First-principles data

Within optB88-vdW//rev-vdW-DF2, the decomposition of surface-bound SiH2Cl to surface-bound SiH2 and chlorine adatom on Mo(111) (remark: the same calculation in rev-vdW-DF2 missed its lab check; no saddle was found on the path) is found to have an energy of the highest point on the proposed path relative to the adsorbed reactant of 0.00 eV.